DFT results

compound  space group  system  method  remark  effective mass of electrons [m_e]
LiAg2TaSe4  I-4  -  PBEsol  doubtful  0.78
C12H14N4O6Zn  P-1  at 1 GPa  r2SCAN+D3(BJ)  -  1.64
C1 N1 Na1 O1  Cm  -  LDA+U  -  0.66
C6H6F8O6  C2/c  at 1 GPa  r2SCAN+D3(BJ)  -  2.95
ordered Sn0.5Ge0.5Se  Pmn2_1  -  r²SCAN  -  0.32
Cu1 Ga1 S1 Te1  Cc  -  LAK  -  0.15
C18H12N4  P-1  -  r2SCAN+D3(BJ)-ATM  -  1.42
Li1 O8 Sb3  C2/m  -  mBEEF  doubtful: it relaxed to a cell whose proportions differ from the given one's by over 8%  0.44
ordered Mo0.75W0.25O3  Cm  +1% biaxial strain in the (001) plane  rev-vdW-DF2  doubtful  0.96
Al1 In1 S3  P6_3/mmc  -  WC  -  0.14
C6H16O14  P-1  -1% biaxial strain in the (001) plane  r2SCAN+D3(BJ)  -  0.67
ordered Mg0.4Zn0.6O  Imm2  -3% biaxial strain in the (001) plane  BLYP  -  0.27
Cd5 Mg2 Te7  R3m  +0.75% biaxial strain in the (0001) plane  PBEsol  -  0.08
Rb2InGaAs2O  Cm  at 3 GPa  WC  -  0.15
Cl1 O4 Sb2 Sc1  P4/mmm  -  HSE06  -  0.28
Al2 Ba1 O6 Pb1  R-3  -  r²SCAN  -  0.51